DFT results

monoclinic HfO2 in P2_1/c, (Mg_Hf + S_O) complex, charge +1, spin 1/2, on the O site with 3 Hf at a mean 2.08 Å, about C1 symmetry, nucleus: O with 3 Hf at 2.07 to 2.13 Å and 1 S at 2.36 Å, 2.36 Å from the atom with the most spin by DD-PBE0 on HSE06 geometries (remark: this charge is never the stable one) → ¹⁷O isotropic hyperfine coupling constant -15.6 MHz, ¹⁷O anisotropic hfi parameter (A∥ − a)/2 -10.0 MHz, nuclear quadrupole coupling constant of ¹⁷O -1.35 MHz, Voronoi atomic spin population ρ 0.059 electrons